First-principles data

a-HfO2 (6.7 OH/nm²), reaction [C6H4N3]* + Hf(NMe2)4 → NMe2* + [C6H4N3]Hf(NMe2)3* (Hf(NMe2)4 = tetrakis(dimethylamido)hafnium) at a full inhibitor layer of benzotriazole (bound by benzotriazole + OH* → C6H4N3* + H2O; 4.2 per nm²), surface cell area 1.19 nm², p = 10 Pa by transition-state theory on rev-vdW-DF2//r2SCAN+rVV10 (remark: not checked against measurements; from a constrained structure, not a true saddle; one patch of a glass that a learned potential made; with estimated vibrations) → log10 of the surface reaction rate constant relative to the adsorbed state, k in s⁻¹, T = 250 °C -17.1
amorphous TiO2 slab with a surface OH density of 4.1 nm⁻² after a single ligand exchange between (NtBu)2(NMe2)2Mo and O-H* giving O-Mo(NtBu)2(NMe2)* and Me2NH, H2 adsorbed, 1.46 nm² of surface per supercell by HSE06-D3(BJ)//r2SCAN+rVV10 (remark: not checked against measurements; one patch of a glass that a learned potential made; the precursor's own reaction is doubtful) → energy of molecular adsorption, with negative values meaning bound -0.16 eV
amorphous Al2O3 with 7.2 OH per nm², reaction O-H* + MoO2Cl2 → O-MoO2Cl* + HCl at a full inhibitor layer of octylphosphonic acid (bound by OctPO3H2 → OctPO3H2*; 4.5 per nm²), 1.11 nm² cell by r2SCAN+rVV10 (remark: not checked against measurements; an unconfirmed saddle; one patch of a glass that a learned potential made; the reference layer relaxed to a lower form; the slab has a lower form) → apparent activation energy relative to the separated reactants 1.67 eV, activation barrier from the adsorbed state 2.11 eV
bare TiN(100), reaction Hf(MeCp)2Me2 → Hf(MeCp)Me2* + MeCp* (Hf(MeCp)2Me2 = dimethylbis(methylcyclopentadienyl)hafnium), 1.78 nm² cell by rev-vdW-DF2//r2SCAN+rVV10 (remark: not checked against measurements) → reaction energy before product desorption, relative to the separated reactants -0.60 eV
amorphous WO3 with 4.1 OH per nm² (a model of tungsten's native oxide), MoCl5 adsorbed on a full inhibitor layer of trimethoxy(propyl)silane (bound by Si(nPr)(OMe)3 + H* → SiC5H13O2* + CH4O; 2.0 per nm²), less one molecule per cell,, 1.46 nm² cell by transition-state theory on rev-vdW-DF2//r2SCAN+rVV10 (remark: not checked against measurements; one patch of a glass that a learned potential made; with estimated vibrations) → Arrhenius desorption activation energy of the intact molecule at 400 °C 0.75 eV, log10 of the molecular desorption rate constant in s⁻¹ at 250 °C 10.0, log10 of the molecular desorption rate constant in s⁻¹ at 400 °C 11.6, log10 of the molecular desorption rate constant in s⁻¹ at 550 °C 12.6
clean Ru(0001), reaction HfCl4 → HfCl4* (between the inhibitors) at a full inhibitor layer of pivalic acid (bound by tBuCOOH → C5H9O2* + ½ H2; 3.8 per nm²), less one molecule per cell,, surface cell area 1.57 nm², p = 10 Pa by transition-state theory on r2SCAN+rVV10 (remark: not checked against measurements; from a constrained structure, not a true saddle; other bonds change too; the inhibitors move aside, over an unknown barrier; the top may be a constrained point on the way into the layer; with estimated vibrations) → log10 of net reaction events per site per second at 250 °C, disregarding competing reactions -0.5, log10 of net reaction events per site per second at 350 °C, disregarding competing reactions -0.4
a-SiO2 (4.1 OH/nm²), reaction O-H* + Ru(EtCp)2 → O-Ru(EtCp)* + EtCpH (Ru(EtCp)2 = bis(ethylcyclopentadienyl)ruthenium) at a full inhibitor layer of octylphosphonic acid (bound by OctPO3H2 + OH* → PC8H18O3* + H2O; 4.1 per nm²), less one molecule per cell,, 1.45 nm² of surface per supercell by ωB97M-V//r2SCAN+rVV10 (remark: not checked against measurements; one patch of a glass that a learned potential made; the reference layer relaxed to a lower form; the slab has a lower form) → reaction energy before product desorption, relative to the separated reactants 1.32 eV
bare Co(0001), reaction C2H5O* + H2O → EtOH + OH* at a full inhibitor layer of ethanol (bound by EtOH → C2H5O* + ½ H2; 5.4 per nm²), 1.47 nm² cell by r2SCAN+rVV10 (remark: this method missed its lab check on layers' densities and losses; includes a rearrangement of the surface; the top comes before the co-reactant splits) → activation barrier from the adsorbed state 0.22 eV
bare Cu(111), reaction AlH3(NMe3) → AlH3* + NMe3* (AlH3(NMe3) = trihydrido(trimethylamine)aluminium) at a full inhibitor layer of butanethiol (bound by BuSH → C4H9S* + ½ H2; 6.1 per nm²), 1.48 nm² cell by r2SCAN+rVV10 (remark: an unconfirmed saddle; includes a rearrangement of the surface; other bonds change too; the inhibitors move aside, over an unknown barrier) → Bader atomic charge of the Al atom taking part in the reaction, at the transition state 2.30 e, Bader atomic charge of the N atom taking part in the reaction, at the transition state -1.14 e
hydroxylated m-ZrO2(-111) surface (4.5 bridging OH/nm²), reaction Ru(acac)2(CO)2 → Ru(acac)(CO)2* + acac* (Ru(acac)2(CO)2 = bis(acetylacetonato)dicarbonylruthenium), 1.33 nm² of surface per supercell by r2SCAN+rVV10 (remark: this method missed its lab check on barriers; a higher saddle may lie on the way) → apparent activation energy relative to the separated reactants -0.68 eV
bare W(110), reaction [C7H5O2]* + HfCl4 → Cl* + [C7H5O2]HfCl3* at a full inhibitor layer of benzoic acid (bound by PhCOOH → C7H5O2* + ½ H2; 2.0 per nm²), 1.48 nm² cell by rev-vdW-DF2//r2SCAN+rVV10 (remark: not checked against measurements; a higher saddle may lie on the way; from a constrained structure, not a true saddle; the constraint may raise the top) → apparent activation energy relative to the separated reactants -0.17 eV, activation barrier from the adsorbed state 0.51 eV
clean distorted cubic-phase TaN(100), reaction Hf(NMe2)4 → Hf(NMe2)3* + NMe2* (Hf(NMe2)4 = tetrakis(dimethylamido)hafnium) at a full inhibitor layer of ethanol (bound by EtOH → C2H5O* + ½ H2; 7.8 per nm²), surface cell area 1.54 nm², p = 10 Pa by transition-state theory on rev-vdW-DF2//r2SCAN+rVV10 (remark: not checked against measurements; a structure isn't fully relaxed; from a constrained structure, not a true saddle; its electronic state is in doubt; the final products' energy is unknown; the ideal slab's distortion is peculiar to this cell; the inhibitors move aside, over an unknown barrier; with estimated vibrations) → log10 of net reaction events per site per second at 150 °C, disregarding competing reactions -59.9, log10 of net reaction events per site per second at 250 °C, disregarding competing reactions -49.8, log10 of net reaction events per site per second at 350 °C, disregarding competing reactions -42.9
hydroxylated rutile-type SnO2(110) with 4.7 μ1-OH and 4.7 μ2-OH per nm², reaction O-H* + HfCl4 → O-HfCl3* + HCl at a full inhibitor layer of (dimethylamino)trimethylsilane (bound by SiMe3(NMe2) + H* → SiC3H9* + C2H7N; 2.3 per nm²), less one molecule per cell,, surface cell area 1.29 nm², p = 10 Pa by transition-state theory on optB88-vdW//r2SCAN+rVV10 (remark: not checked against measurements; an unconfirmed saddle; sensitive to the slab's thickness; with estimated vibrations) → Arrhenius activation energy of the reaction from the adsorbed state at 250 °C 0.79 eV, log10 of the surface reaction rate constant relative to the adsorbed state, k in s⁻¹, T = 250 °C 5.5, base-10 logarithm of the reverse rate coefficient in s⁻¹ at 250 °C 10.4, base-10 logarithm of the reactive sticking coefficient, 250 °C 0.0
clean Pt(111), tetrakis(dimethylamido)hafnium adsorbed on a full inhibitor layer of acetic acid (bound by AcOH → C2H3O2* + ½ H2; 7.2 per nm²), less one molecule per cell,, 1.67 nm² of surface per supercell by transition-state theory on r2SCAN+rVV10 (remark: not checked against measurements; the inhibitors move aside, over an unknown barrier; with estimated vibrations) → Arrhenius desorption activation energy of the intact molecule at 250 °C 1.24 eV, log10 of the prefactor of molecular desorption in s⁻¹ at 250 °C 23.0, log10 of the molecular desorption rate constant in s⁻¹ at 150 °C 8.1, log10 of the molecular desorption rate constant in s⁻¹ at 250 °C 11.0, log10 of the molecular desorption rate constant in s⁻¹ at 350 °C 12.9
clean Mo(110), Mo(CO)6 adsorbed on a full inhibitor layer of hexanethiol (bound by HexSH → C6H13S* + ½ H2; 5.9 per nm²), 1.54 nm² of surface per supercell by rev-vdW-DF2//r2SCAN+rVV10 (remark: not checked against measurements) → energy of molecular adsorption, with negative values meaning bound -0.31 eV
H-terminated Si(110) (one H per top-layer Si atom), reaction Si-H* + Ge2H6 → Si-GeH2(GeH3)* + H2, surface cell area 1.25 nm², p = 10 Pa by transition-state theory on ωB97M-V//r2SCAN+rVV10 (remark: r2SCAN+rVV10 missed its lab check on sticking probabilities; a lower path may exist; with estimated vibrations) → log10 of net reaction events per site per second at 150 °C, disregarding competing reactions -30.3, log10 of net reaction events per site per second at 250 °C, disregarding competing reactions -24.3, log10 of net reaction events per site per second at 350 °C, disregarding competing reactions -20.1, log10 of net reaction events per site per second at 450 °C, disregarding competing reactions -17.1
chlorine-passivated Si0.5Ge0.5(100)-(2×1) surface with a single Cl on every dimer atom, reaction SiCl4 → SiCl3* + Cl* (opening one of the surface's Si-Ge bonds), surface cell area 1.22 nm², p = 10 Pa by transition-state theory on r2SCAN+rVV10 (remark: this method missed its lab check on sticking probabilities; one random arrangement of the alloy) → Arrhenius activation energy of the reaction from the adsorbed state at 250 °C 3.13 eV, log10 A (s⁻¹), reaction from the adsorbed state, 250 °C 12.2, log10 of the surface reaction rate constant relative to the adsorbed state, k in s⁻¹, T = 250 °C -18.0, base-10 logarithm of the reverse rate coefficient in s⁻¹ at 250 °C -0.9, log10(r_fwd / s⁻¹) per site at 250 °C, reverse reaction neglected -27.7
model native oxide of Mo: a-MoO3, 4.1 OH nm⁻², reaction Ru(EtCp)2 → C14H17Ru* + H* (by C-H scission; Ru(EtCp)2 = bis(ethylcyclopentadienyl)ruthenium) at a full inhibitor layer of bis(dimethylamino)dimethylsilane (bound by SiMe2(NMe2)2 + H* → SiC4H12N* + C2H7N; 2.0 per nm²), less one molecule per cell,, surface cell area 1.46 nm², p = 10 Pa by transition-state theory on optB88-vdW//r2SCAN+rVV10 (remark: not checked against measurements; from a constrained structure, not a true saddle; one patch of a glass that a learned potential made; the adsorbed precursor is ionized, so this holds only at about one per cell; with estimated vibrations) → Arrhenius activation energy of the reaction from the adsorbed state at 250 °C 1.42 eV, log10 of the surface reaction rate constant relative to the adsorbed state, k in s⁻¹, T = 250 °C -0.1, log10(r_fwd / s⁻¹) per site at 250 °C, reverse reaction neglected -2.7
a-Ta2O5 (4.7 OH/nm²), reaction O-H* + MoCp2H2 → O-MoH(C5H5)2* + H2 (MoCp2H2 = bis(cyclopentadienyl)dihydridomolybdenum), surface cell area 1.27 nm², p = 10 Pa by transition-state theory on rev-vdW-DF2//r2SCAN+rVV10 (remark: this method missed its lab check on sticking probabilities; a lower path may exist; a structure isn't fully relaxed; one patch of a glass that a learned potential made; the slab has a lower form) → Arrhenius activation energy of the reaction from the adsorbed state at 250 °C 1.25 eV, log10 of the surface reaction rate constant relative to the adsorbed state, k in s⁻¹, T = 250 °C 0.8, base-10 logarithm of the reverse rate coefficient in s⁻¹ at 250 °C -0.9, base-10 logarithm of the reactive sticking coefficient, 250 °C -7.3
Ge(100)-(2×1):H with one H per dimer atom, reaction HfCl4 → HfCl3* + Cl*, surface cell area 1.28 nm², p = 10 Pa by transition-state theory on HSE06-D3(BJ)//r2SCAN+rVV10 (remark: r2SCAN+rVV10 missed its lab check on sticking probabilities; the product can fall back, so it assumes a further step that takes 1 s; with estimated vibrations) → log10 of net reaction events per site per second at 150 °C, disregarding competing reactions -18.5, log10 of net reaction events per site per second at 250 °C, disregarding competing reactions -17.6, log10 of net reaction events per site per second at 350 °C, disregarding competing reactions -16.9, log10 of net reaction events per site per second at 450 °C, disregarding competing reactions -16.4
native-oxide-model Ru(0001) (disordered RuO2 layer, 3.8 OH per nm²) paired against amorphous SiO2 with an OH coverage of 4.1 nm⁻², initial uptake of dichlorobis(cyclopentadienyl)hafnium with no inhibitor, precursor partial pressure 10 Pa by transition-state theory on optB88-vdW//r2SCAN+rVV10 (no better than guessing on published processes) (remark: r2SCAN+rVV10 missed its lab check on sticking probabilities; first steps on ideal surfaces, not a film's selectivity; one patch of a glass that a learned potential made; the limits are for a further step that takes 1 s or no time; the reference surface relaxed to a lower form; the slab has a lower form; this approach missed its lab check on selectivity; uptake on SiO2 may be too low) → lower limit of log10 of the uptake rate on oxidized Ru over that on SiO2 at 150 °C 0.0, upper limit of log10 of the uptake rate on oxidised Ru over that on SiO2 at 150 °C 1.1
amorphous Si2N2O surface terminated with 1.7 NH2, 3.4 OH and 3.4 NH groups per nm², bis(ethylcyclopentadienyl)ruthenium adsorbed on a full inhibitor layer of (dimethylamino)trimethylsilane (bound by SiMe3(NMe2) + H* → SiC3H9* + C2H7N; 2.5 per nm²), 1.18 nm² of surface per supercell by transition-state theory on HSE06-D3(BJ)//r2SCAN+rVV10 (remark: not checked against measurements; one patch of a glass that a learned potential made; the slab has a lower form; with estimated vibrations) → Arrhenius desorption activation energy of the intact molecule at 250 °C 0.59 eV, log10 of the molecular desorption rate constant in s⁻¹ at 150 °C 11.1, log10 of the molecular desorption rate constant in s⁻¹ at 250 °C 12.5
uncovered TiN(100) compared with amorphous SiO2 having an OH density of 4.1 nm⁻², initial uptake of hydridodimethylaluminium with no inhibitor, precursor partial pressure 10 Pa by transition-state theory on r2SCAN+rVV10 (no better than guessing on published processes) (remark: this method missed its lab check on sticking probabilities; first steps on ideal surfaces, not a film's selectivity; one patch of a glass that a learned potential made; the slab has a lower form; this approach missed its lab check on selectivity; uptake on TiN(100) may be too high) → log10 of the uptake rate on TiN(100) over that on SiO2 at 150 °C 0.0, log10 of the uptake rate on TiN(100) over that on SiO2 at 250 °C 0.0, log10 of the uptake rate on TiN(100) over that on SiO2 at 350 °C 0.0
amorphous Si3N4 with 4.3 NH2 and 4.3 NH per nm², reaction [C7H5O2]* + Hf(NMe2)4 → NMe2* + [C7H5O2]Hf(NMe2)3 (Hf(NMe2)4 = tetrakis(dimethylamido)hafnium) at a full inhibitor layer of benzoic acid (bound by PhCOOH + NH2* → C7H5O2* + NH3; 4.3 per nm²), less one molecule per cell,, 1.16 nm² cell, gas at 10 Pa by transition-state theory on r2SCAN+rVV10 (remark: not checked against measurements; from a constrained structure, not a true saddle; its edge-sharing tetrahedra may be unusually reactive; one patch of a glass that a learned potential made; the slab has a lower form; with estimated vibrations) → log10 A (s⁻¹), reaction from the adsorbed state, 250 °C 8.6, log10 of the surface reaction rate constant relative to the adsorbed state, k in s⁻¹, T = 250 °C -32.7